| Formula | Symmetry | Theory | Result |
|---|---|---|---|
| Co4Be3B | P4/mmm | r2SCAN | average net Bader charge per Co atom -1.14 e; average net Bader charge per Be atom 1.57 e; average net Bader charge per B atom -0.15 e |
| BaVN3 | Cmcm | r2SCAN | average net Bader charge per Ba atom 1.50 e; average net Bader charge per V atom 1.83 e; average net Bader charge per N atom -1.11 e |
| Ti2RhGe2 | C2/m | r2SCAN | average net Bader charge per Ti atom 1.35 e; average net Bader charge per Rh atom -1.04 e; average net Bader charge per Ge atom -0.84 e |
| IrSnBi | F-43m | r2SCAN | average net Bader charge per Ir atom -1.12 e; average net Bader charge per Sn atom 0.63 e; average net Bader charge per Bi atom 0.49 e |
| K3Ac2BiS6 | C2/m | r2SCAN+rVV10 | average net Bader charge per K atom 0.81 e; average net Bader charge per Bi atom 1.37 e; average net Bader charge per Ac atom 2.06 e; average net Bader charge per S atom -1.32 e |
| Mg2Pd4CuSb | R-3m | r2SCAN | average net Bader charge per Mg atom 1.61 e; average net Bader charge per Pd atom -0.84 e; average net Bader charge per Cu atom 0.04 e; average net Bader charge per Sb atom 0.12 e |
| HgO | P3221 | r2SCAN+rVV10 | average net Bader charge per Hg atom 0.97 e; average net Bader charge per O atom -0.97 e |
| K2MgSiSe4 | I-42m | r2SCAN+rVV10 | average net Bader charge per K atom 0.80 e; average net Bader charge per Mg atom 1.65 e; average net Bader charge per Si atom 2.17 e; average net Bader charge per Se atom -1.36 e |
| Ba2CoO4 | Pnma | r2SCAN+U | average net Bader charge per Ba atom 1.60 e; average net Bader charge per Co atom 1.65 e; average net Bader charge per O atom -1.21 e |
| ScMg4 | I4/m | r2SCAN | average net Bader charge per Sc atom 0.64 e; average net Bader charge per Mg atom -0.16 e |
| LaScNi2P2 | P-3m1 | r2SCAN | average net Bader charge per La atom 1.51 e; average net Bader charge per Sc atom 1.66 e; average net Bader charge per Ni atom -0.36 e; average net Bader charge per P atom -1.23 e |
| NiPdO3 | Imm2 | r2SCAN+U | average net Bader charge per Ni atom 1.37 e; average net Bader charge per Pd atom 1.48 e; average net Bader charge per O atom -0.95 e |
| TlCuPuSe3 | Cmcm | r2SCAN+rVV10 | average net Bader charge per Tl atom 0.62 e; average net Bader charge per Cu atom 0.35 e; average net Bader charge per Pu atom 1.76 e; average net Bader charge per Se atom -0.91 e |
| K3ZnBr5 | I4/mcm | r2SCAN+rVV10 | average net Bader charge per K atom 0.86 e; average net Bader charge per Zn atom 1.01 e; average net Bader charge per Br atom -0.72 e |
| FeSe4O10 | Pnc2 | r2SCAN+U | average net Bader charge per Fe atom 2.04 e; average net Bader charge per Se atom 2.16 e; average net Bader charge per O atom -1.07 e |
| C8H8I2NO2Rh | P-1 | r2SCAN+rVV10 | average net Bader charge per N atom -1.36 e; average net Bader charge per H atom 0.11 e; average net Bader charge per Rh atom 0.42 e; average net Bader charge per C atom 0.42 e; average net Bader charge per O atom -1.20 e; average net Bader charge per I atom -0.45 e |
| LuIn2Sn | P4/mmm | r2SCAN | average net Bader charge per Lu atom 1.46 e; average net Bader charge per In atom -0.36 e; average net Bader charge per Sn atom -0.74 e |
| Zr2CuAl4 | Cmcm | r2SCAN | average net Bader charge per Zr atom 1.22 e; average net Bader charge per Cu atom -2.50 e; average net Bader charge per Al atom 0.02 e |
| La8Sn3Bi3 | C2 | r2SCAN+rVV10 | average net Bader charge per La atom 1.31 e; average net Bader charge per Sn atom -1.86 e; average net Bader charge per Bi atom -1.65 e |
| C2H8CdN4O8Re2S2 | P21/c | r2SCAN+rVV10 | average net Bader charge per S atom -0.20 e |
| CaGd2O4 | Cmcm | r2SCAN | average net Bader charge per Ca atom 1.59 e; average net Bader charge per Gd atom 2.07 e; average net Bader charge per O atom -1.43 e |
| MgInGa | F-43m | r2SCAN | average net Bader charge per Mg atom 1.53 e; average net Bader charge per In atom -0.23 e; average net Bader charge per Ga atom -1.31 e |
| LiAuS | Fddd | r2SCAN | average net Bader charge per Li atom 0.90 e; average net Bader charge per Au atom 0.04 e; average net Bader charge per S atom -0.94 e |
| InTa6Cl18 | R-3 | r2SCAN | average net Bader charge per In atom 1.76 e; average net Bader charge per Ta atom 1.51 e; average net Bader charge per Cl atom -0.60 e |